Computed values

Task: estimate the r2SCAN meta-GGA result for the (10-13)[1-210] symmetric tilt GB in hcp Re.
Answer: shortest Re–Re interatomic distance 2.55 Å